Simulation summary

1. TaNb2Ge2 (P4/mbm): PET-OMAD-S (machine-learned potential) ΔHf -0.48 eV/atom
2. CoCr6Mn2 (Immm, #71): PBEsol (remark: doubtful: the cell and its end members may not have kept one structure) mixing energy relative to Mn8Co and Cr8Co in the I4/mmm structure 26.95 meV atom⁻¹
3. AgAl9Pd5 (R3, #146): PBEsol average DOS within approximately ±0.4 eV of the Fermi level 0.221 states/eV per atom, mixing energy relative to Ag2Al3 and Pd2Al3 in the P-3m1 structure -18.32 meV atom⁻¹
4. Sc3ZnAl2 (P4/mmm), Li substituting for Zn, 1 in 4: rev-vdW-DF2 (remark: doubtful: it includes the strain energy of another functional's geometry) energy of substitution 0.90 eV
5. AlPt3 (P4/mbm, #127), scandium replacing platinum (site 3 of 3), 1 in 24: PBEsol (remark: doubtful: a label or description may not fit the structure that was computed) energy of substitution -2.04 eV
6. Co2MoRh(11-20) slab (P3m1, #156), 4.0 Å film: r²SCAN net magnetic moment μ 1.14 Bohr magnetons per atom
7. Zr2IrCo3 (R-3m), Cu substituting for Ir, 1 in 4: rev-vdW-DF2 average DOS within approximately ±0.4 eV of the Fermi level 1.290 states/eV per atom, spin polarization near EF -25.26 %, total spin moment per cell 8.292 μ_B, maximum spin magnetic moment on a single atom 0.833 μ_B
8. C2N2Nb3Ti(100) slab (I4/mmm, #139), 10.9 Å film: PBEsol average DOS within approximately ±0.2 eV of the Fermi level 0.405 states/eV per atom
9. Au2Ba4O8Sr (I4/mmm, #139), neutral interstitial barium, 30-atom cell: PBEsol (remark: doubtful: the moment doesn't fit the electron count, so bands are partly filled on this k-mesh) total spin moment per cell 1.778 μ_B, maximum spin magnetic moment on a single atom 0.346 μ_B
10. Al5Ti (Cmmm, #65), neutral hydrogen in an interstitial position, 36-atom cell, Al-rich: HSE06 (remark: doubtful: it includes the strain energy of another functional's geometry) E_form 0.45 eV
11. Ba3Hf2MnO9 (P-3m1): PET-OMat-S (machine-learned potential) V/N 13.9 Å3/atom
12. AlN2Zr4 (Cmcm, #63), chlorine replacing nitrogen, 1 in 8: r²SCAN (remark: doubtful) energy of substitution 2.62 eV
13. Nb4Ta (I4/m, #87): PBEsol bulk modulus 187 GPa
14. MgOSc2Y (P4/mmm, #123), neutral magnesium on the yttrium site, 30-atom cell: HISS average DOS within approximately ±0.4 eV of the Fermi level 0.536 states/eV per atom
15. Au3In2Pd4 (C2/m, #12): SevenNet-l3i5 (machine-learned potential) shear modulus (VRH average) 25.15 GPa, E_Hill 71.01 GPa, νH 0.412, speed of sound (longitudinal, polycrystalline) 3.561 km s⁻¹, polycrystalline shear wave velocity 1.380 km s⁻¹, Debye characteristic temperature from elastic data 179.7 K
16. beta-O7Si2Y2 (C2/m, #12), tin replacing silicon, 1 in 6: r²SCAN computed largest spacing between adjacent energy levels near the Fermi level 4.944 eV, computed occupied-unoccupied gap 4.944 eV
17. Al6Co2Ni3Ru (I4mm, #107), neutral vacancy on the aluminum sublattice (site 3 of 3), 24-atom cell, from the pure elements: LDA (remark: doubtful: it includes the strain energy of another functional's geometry) E_form 3.33 eV
18. Ag8Al(100) slab (I4/mmm, #139), 4.3 Å film: r2SCAN+D4 (remark: doubtful: it includes the strain energy of another functional's geometry) surface formation energy 1.28 J m⁻²
19. BaCoO8Se2 (R-3, #148), neutral vacancy on the oxygen sublattice (4-fold site), 36-atom cell, from the pure elements: r²SCAN E_form 1.45 eV
20. MnSe4SnZn (Imma, #74): PBEsol+DMFT largest screened d-shell local moment in the paramagnetic phase 4.461 μ_B, largest equal-time local magnetic moment of any d shell 4.507 μ_B
21. FeIr2(100) slab (C2/m, #12), 4.7 Å film: PBEsol (remark: not the ground state) average DOS within approximately ±0.2 eV of the Fermi level 1.399 states/eV per atom, spin polarization near EF -9.59 %, maximum spin magnetic moment on a single atom 2.264 μ_B
22. MoTaW6 (Cmmm, #65), chromium replacing molybdenum, 1 in 4: r²SCAN average DOS within approximately ±0.4 eV of the Fermi level 0.387 states/eV per atom
23. Cr2SbTe6(11-20) slab (P-31m, #162), 3.5 Å film: PBEsol (remark: not the ground state) average nearest-neighbor distance 2.673 angstrom, film thickness (nucleus to nucleus) 1.834 angstrom, minimum distance between any two atoms 2.628 angstrom
24. AlB6Hf2 (P6/mmm, #191): optB88-vdW (remark: doubtful: it includes the strain energy of another functional's geometry) ΔHf -0.68 eV/atom
25. AuRuTi2(110) slab (P4/mmm, #123), 10.7 Å film: BEEF-vdW (remark: doubtful) average DOS within approximately ±0.2 eV of the Fermi level 1.066 states/eV per atom
26. Al2CuO4 spinel, scandium replacing copper, 1 in 4: PBEsol energy of substitution -7.48 eV
27. Mo3W4 (C2/m, #12): MACE-MPA-0 (machine-learned potential) bulk modulus 342 GPa
28. β-Sr2SiO4 (P21/c): mBJ computed largest spacing between adjacent energy levels near the Fermi level 6.729 eV, computed occupied-unoccupied gap 6.729 eV
29. kesterite-type Cu2S4SnZn, iron replacing zinc, 1 in 4: HISS computed largest spacing between adjacent energy levels near the Fermi level 2.075 eV, computed occupied-unoccupied gap 2.075 eV, total spin moment per cell 4 μ_B, maximum spin magnetic moment on a single atom 3.579 μ_B
30. AgGaTe3Zn (Cm, #8): MACE-MPA-0+D3(BJ) (machine-learned potential) (remark: without LO-TO splitting) highest optical phonon frequency at Γ 213 cm-1
31. CdO (Fm-3m, #225): rev-vdW-DF2 ΔHf -1.18 eV/atom [experiment: formation enthalpy = -258.2 kJ/mol (fcc, 298 K)]
32. AsCuIn2Se2(100) slab (I-4m2, #119), 8.4 Å film: PET-MAD-S 1.6 (machine-learned potential) surface formation energy 0.49 J m⁻²